Computed values

We ran r2SCAN on La₆CoIrSn₂ (C2/m, monoclinic) and found that its field gradient Vzz (Ir) is 14.6 ×10²¹ V/m² and its field gradient's asymmetry (Ir) is 0.03.